Simulation summary

Sr<sub>3</sub>As<sub>4</sub> (Fdd2), carriers: electrons, per-atom: 0.1 / PBEsol / superconducting T<sub>c</sub> for n-type doping of 0.1 electrons/atom 5.2 K / anisotropic T<sub>c</sub> at a doping of 0.1 electrons per atom 5.4 K / λ at an electron doping of 0.1 e/atom 0.82 / ω<sub>log</sub> at an electron doping of 0.1 e/atom 9.4 meV